Compound & Symmetry & Case & Functional & Remark & Result \\
\hline
TaZrC₂ & P-3m1 & - & r2SCAN+SOC & - & density of states N(E) averaged over approximately EF ± 0.4 eV 0.238 states/eV per atom \\
Pt₂Ge₃Se₅ & R-3m & at p = 6 GPa & GGA-PBEsol & - & average volume per atom 18.3 Å³ per atom \\
HgCs₄P₂ & R-3m & - & r²SCAN & - & mh* (harmonic average over directions) 1.260 m0 \\
Pb3O4 & P21/c & on the lattice of Sn3O4 & HSE12s & - & calculated smallest direct gap 2.993 eV \\
Al₃ScN₄ & R3m & -2.25% biaxial (11-20) strain at constant perpendicular cell length & LDA & - & calculated energy band gap 2.95 eV \\
Pu4SeS3 & Pm-3m & +0.8% biaxial strain in the (001) plane & HSEsol & - & calculated energy band gap 0.00 eV \\
krypton (Kr) & Fm-3m & +3% biaxial (111) strain at constant perpendicular cell length & MACE-MPA-0+D3(BJ) (machine-learned potential) & - & strain energy 1.405 meV per atom; half-trace of the in-plane stress tensor (compression negative) 0.134 GPa \\
In₆TeSe₂S₃ & P3m1 & -2% [11-20] uniaxial strain & HSE06+D3 & - & average volume per atom 29.2 Å³ per atom \\
AgFeO₄ & I-4 & +1.6% biaxial (100) strain at constant perpendicular cell length & r²SCAN & - & calculated energy band gap 0.00 eV \\
Ga₃InP₃Sb & P3m1 & - & GGA-PBEsol & - & elastic tensor component C44 30.70 GPa; isotropic Poisson ratio (VRH) 0.272; Vickers hardness (empirical model) 5.421 GPa; longitudinal sound velocity vl (polycrystalline) 4.904 km/s; polycrystalline shear wave velocity 2.744 km/s; θD from the mean sound velocity 317.7 K \\
PdCoZr₂Si₂ & C2/m & - & PET-OMat-S (machine-learned potential) & without LO-TO splitting & ω_max(Γ) 371 cm-1 \\
SrYKSe3 & Cmcm & - & r²SCAN & - & mh* (harmonic average over directions) 0.659 m0 \\